Br5NbRb2S (#107) was studied in r2SCAN+rVV10, where its EFG tensor eigenvalue Vzz for Rb equals -1.56 ×10²¹ V/m², its (Vxx − Vyy)/Vzz at the Rb site equals 0.20, its abs(CQ) for Rb equals 5.03 MHz, its highest NQR transition frequency for Rb equals 2.53 MHz, its EFG tensor eigenvalue Vzz for Nb equals -10.2 ×10²¹ V/m² and its (Vxx − Vyy)/Vzz at the Nb site equals 0.00.
MnPaSeS2 (P21/m) was studied in r2SCAN meta-GGA, where its EFG tensor eigenvalue Vzz for Mn equals -2.36 ×10²¹ V/m², its (Vxx − Vyy)/Vzz at the Mn site equals 0.09, its abs(CQ) for Mn equals 18.8 MHz, its highest NQR transition frequency for Mn equals 5.65 MHz, its EFG tensor eigenvalue Vzz for Se equals -4.04 ×10²¹ V/m² and its (Vxx − Vyy)/Vzz at the Se site equals 0.28.
Within r2SCAN meta-GGA, Pd3RuSc10 (#194) is found to have an EFG tensor eigenvalue Vzz for Ru of 9.05 ×10²¹ V/m², a (Vxx − Vyy)/Vzz at the Ru site of 0.00, an abs(CQ) for Ru of 101 MHz, a highest NQR transition frequency for Ru of 30.2 MHz, an EFG tensor eigenvalue Vzz for Pd of -6.91 ×10²¹ V/m² and a (Vxx − Vyy)/Vzz at the Pd site of 0.73.
Rb3Sc2Te6Y (#12) was studied in r2SCAN+rVV10, where its EFG tensor eigenvalue Vzz for Y equals 0.51 ×10²¹ V/m², its (Vxx − Vyy)/Vzz at the Y site equals 0.43, its EFG tensor eigenvalue Vzz for Sc equals -0.122 ×10²¹ V/m², its (Vxx − Vyy)/Vzz at the Sc site equals 0.60, its abs(CQ) for Sc equals 0.648 MHz and its highest NQR transition frequency for Sc equals 0.134 MHz.